DFT results

Sn$_2$K$_3$Br$_7$ in I4/mmm, tetragonal, Sn-119 Moessbauer spectrometry; r2SCAN+rVV10; δ(Sn) relative to CaSnO$_3$ or SnO$_2$ 4.05 mm/s; ΔE$_Q$(Sn) 0.17 mm/s; EFG tensor eigenvalue V$_{zz}$ for Sn -2.02 ×10²¹ V/m²; Sn quadrupolar asymmetry parameter η$_Q$ 0.00
TiSnP$_2$O$_8$ in P2$_1$/m, monoclinic, Sn-119 Moessbauer spectrometry; r2SCAN+rVV10; δ(Sn) relative to CaSnO$_3$ or SnO$_2$ 3.54 mm/s; ΔE$_Q$(Sn) 1.86 mm/s; EFG tensor eigenvalue V$_{zz}$ for Sn -22.3 ×10²¹ V/m²; Sn quadrupolar asymmetry parameter η$_Q$ 0.21
Bi$_2$SnIn$_2$Au$_7$ in C2/m, monoclinic, Sn-119 Moessbauer spectrometry; r²SCAN; δ(Sn) relative to CaSnO$_3$ or SnO$_2$ 2.38 mm/s; ΔE$_Q$(Sn) -0.62 mm/s; EFG tensor eigenvalue V$_{zz}$ for Sn 6.70 ×10²¹ V/m²; Sn quadrupolar asymmetry parameter η$_Q$ 0.83
Sn$_6$Rh$_7$Y$_4$ in Im$\bar{3}$m, cubic, Sn-119 Moessbauer spectrometry; r²SCAN; δ(Sn) relative to CaSnO$_3$ or SnO$_2$ 1.66 mm/s; ΔE$_Q$(Sn) -0.39 mm/s; EFG tensor eigenvalue V$_{zz}$ for Sn 4.73 ×10²¹ V/m²; Sn quadrupolar asymmetry parameter η$_Q$ 0.00
RaAg2SnS4 in I222, 119Sn Mössbauer spectrum; r2SCAN+rVV10; δ(Sn) relative to CaSnO$_3$ or SnO$_2$ 1.34 mm/s; ΔE$_Q$(Sn) -0.02 mm/s; EFG tensor eigenvalue V$_{zz}$ for Sn 0.27 ×10²¹ V/m²; Sn quadrupolar asymmetry parameter η$_Q$ 0.17
SnTi$_{12}$Sb$_3$ in Pmmm, orthorhombic, Sn-119 Moessbauer spectrometry; r²SCAN; δ(Sn) relative to CaSnO$_3$ or SnO$_2$ 1.47 mm/s; ΔE$_Q$(Sn) 0.01 mm/s; EFG tensor eigenvalue V$_{zz}$ for Sn -0.131 ×10²¹ V/m²; Sn quadrupolar asymmetry parameter η$_Q$ 0.36
SnPd$_8$Mg$_2$ in C2/m, monoclinic, Sn-119 Moessbauer spectrometry; r²SCAN; δ(Sn) relative to CaSnO$_3$ or SnO$_2$ 1.50 mm/s; ΔE$_Q$(Sn) 0.55 mm/s; EFG tensor eigenvalue V$_{zz}$ for Sn -6.16 ×10²¹ V/m²; Sn quadrupolar asymmetry parameter η$_Q$ 0.67
Sn$_2$Ga$_2$MgBa in P$\bar{3}$m1, trigonal, Sn-119 Moessbauer spectrometry; r²SCAN; δ(Sn) relative to CaSnO$_3$ or SnO$_2$ 2.12 mm/s; ΔE$_Q$(Sn) 0.93 mm/s; EFG tensor eigenvalue V$_{zz}$ for Sn -11.2 ×10²¹ V/m²; Sn quadrupolar asymmetry parameter η$_Q$ 0.00